| Crystal | Case | Method | Remark | Ga-69 isotropic HFCC [MHz] | ⁶⁹Ga hyperfine tensor principal component with the smallest absolute value [MHz] | Intermediate-magnitude principal component of the gallium-69 hyperfine interaction [MHz] | Largest-magnitude principal value of the ⁶⁹Ga hyperfine tensor [MHz] |
|---|---|---|---|---|---|---|---|
| amorphous InGaZnO4 | Ga atom (neighbours O at 1.79, 1.83, 1.88 and 1.89 Å; nearest metal Ga at 3.08 Å; 4.19 Å from the defect) at interstitial H (charge 0; as H on metal; nearest metals Zn at 1.7 Å, Zn at 2.7 Å, Zn at 2.8 Å, Ga at 2.9 Å and Zn at 3.0 Å) | HSE06 on r2SCAN geometries | a learned potential made the glass; this method's Ga and In couplings were 30 to 70% too small in two measured radicals; the isotropic part lacks core polarization; this form is never the stable one in HSE06 | 15.1 | 11.3 | 11.6 | 22.3 |
| amorphous Ga-Zn oxide (Ga:Zn = 5:1) | Ga atom (neighbours O at 1.88, 1.88, 1.92, 1.93 and 2.14 Å; nearest metal Ga at 2.85 Å; 4.86 Å from the defect) at an O vacancy (charge +1; the missing O was bonded to 3 Ga; nearest metals Ga at 1.6 Å, Ga at 2.3 Å, Ga at 2.5 Å, Ga at 2.9 Å and Ga at 3.3 Å) | DFT (r2SCAN) | not checked against measurements; a learned potential made the glass; it may ionize in a larger cell; this method's Ga and In couplings were 30 to 70% too small in two measured radicals; the isotropic part lacks core polarization; this form is never the stable one in HSE06 | 77.9 | 76.5 | 76.7 | 80.4 |